Computed values

strontium monosilicide (SrSi) [R-3m], at the lattice parameters of SrAl
functional: HSE
N(E) within ~0.2 eV of E_F: 0.681 states/eV per atom
average v_F: 5.126 10⁵ m/s

ordered ZnS0.8Te0.2 [I-4]
functional: DFT-LDA
remark: doubtful: it includes the strain energy of another functional's geometry
ΔH_f: -0.8 eV per atom

Mg5S3Se2 [Cm], -2.4% biaxial strain in the (001) plane
functional: PET-OMAD-S (machine-learned potential)
average volume per atom: 23 Å³/atom

ordered CsK0.5Rb0.5Te [P-4m2]
functional: GGA-PBEsol
highest Gamma-point phonon wavenumber of the calculated cell: 92.35 1/cm
mixing enthalpy with respect to F-43m CsRbTe and F-43m CsKTe: 0.441 meV/atom

In1 Pd2 [R3m]
functional: HSE
min. optical phonon freq. at Γ (imag. as negative): 91.60 1/cm

Sc3Ru2Cu [P4/mmm], on the lattice of Ti3Ru2Cu
functional: r²SCAN
N(E) within ~0.2 eV of E_F: 0.509 states/eV per atom
Drude plasma energy ħω_p averaged over directions: 5.508 eV
intraband plasma frequency ω_p (E ∥ ab): 5.259 eV
c-axis unscreened plasma energy: 5.976 eV
⟨ρλ⟩ (orientational average): 10.28 10⁻¹⁶ Ω m²
ρλ perpendicular to the c-axis: 10.95 10⁻¹⁶ Ω m²

ordered GeS0.75Te0.25 [C2/m]
functional: TASK
hole effective mass m_h* harmonically averaged over directions: 0.044 mₑ

In4AlAs3Sb2 [R3m], +0.75% biaxial strain in the (0001) plane
functional: HSE
N(E) within ~0.2 eV of E_F: 0.022 states/eV per atom
energy relative to the unstrained structure: 1.142 meV/atom
average in-plane stress (σ_xx + σ_yy)/2 (tensile > 0): 0.810 GPa

antimony monohydride (SbH) [Ama2]
functional: rev-vdW-DF2
remark: without LO-TO splitting
highest phonon wavenumber at q = 0 (without LO–TO splitting): 1791 1/cm

Ag2HgSiS2Se2 [Fmm2]
functional: GGA-PBEsol
min. optical phonon freq. at Γ (imag. as negative): 15.52 1/cm

Au1 Cu3 Li2 [P4/mmm], at the lattice parameters of Pd2AuCu3
functional: r²SCAN
N(E) within ~0.2 eV of E_F: 0.297 states/eV per atom

Al1 Cr1 Cu1 [P4/nmm]
functional: AM05
average volume per atom: 12 Å³/atom

YNiAs [P-6m2]
functional: HSE
calculated band-gap energy: 0.0 eV

Fe1 In1 Rh2 [P4/mmm], at p = 12 GPa
functional: DFT-LDA
N(E) within ~0.2 eV of E_F: 0.959 states/eV per atom
average v_F: 2.109 10⁵ m/s
spin polarization ratio near the Fermi energy: -74.83 %
largest on-site spin moment: 2.991 μB

Fe1 Ir6 Ru1 [Cmmm]
functional: DFT-LDA
remark: not the ground state
N(E) within ~0.4 eV of E_F: 1.058 states/eV per atom
spin polarization ratio near the Fermi energy: -0.23 %
largest on-site spin moment: 1.604 μB

Hg3 Se2 Te1 [C2]
functional: PET-OMat-S+D3(BJ) (machine-learned potential)
remark: without LO-TO splitting
highest phonon wavenumber at q = 0 (without LO–TO splitting): 209 1/cm